Simulation summary

formula & symmetry & case & method & remark & result \\
\hline
cubic O$_3$SrTi & - & neutral strontium antisite on the titanium site (Sr$_{\mathrm{Ti}}$), 40-atom simulation cell & PBE & doubtful: the moment doesn't fit the electron count, so bands are partly filled on this k-mesh & cell spin magnetic moment 0.671 μ_B; maximum local spin moment 0.089 μ_B \\
orthorhombic CHf$_2$N$_2$Zr & Fmm2 & - & PBEsol & - & volume per atom 11.8 Å³/atom \\
tetragonal Ga$_3$InSb$_4$ & P$\bar{4}$m2 & neutral antimony antisite on the gallium site (Sb$_{\mathrm{Ga}}$) (site 1 of 2), 32-site supercell, all Δμ = 0 relative to the elemental phases & PBEsol & - & formation enthalpy 1.56 eV \\
rhombohedral CdMgO$_6$Sn$_2$ & R3 & neutral magnesium antisite on the tin site (Mg$_{\mathrm{Sn}}$) (site 1 of 2), 40-atom simulation cell & PBE & - & cell spin magnetic moment 2 μ_B; maximum local spin moment 0.180 μ_B \\
NiAs-type CrSb & P6$_3$/mmc & (10$\bar{1}$0) slab, 3.5 Å thick & PBE & - & magnetization M 1.57 μB per atom \\
hexagonal MoSeTe & P$\bar{6}$m2 & bismuth on the molybdenum site (Bi$_{\mathrm{Mo}}$) (next to 6 Te), 1 of 8 replaced & PBE+D3(BJ) & - & unit-cell parameter a 3.371 angstrom; lattice parameter c 13.89 angstrom; average of the 6 shortest interatomic distances from the doping site 3.058 angstrom; ΔV$_{atom}$/V$_{atom}$ 4.999 % \\
hexagonal ILa$_5$Sn$_3$ & P6$_3$/mcm & - & PBEsol & - & mean density of states in a window of roughly ±0.4 eV centred on E$_F$ 0.867 states/eV per atom \\
tetragonal InN$_2$Y & I4$_1$/amd & - & PBE & - & volume per atom 14.0 Å³/atom \\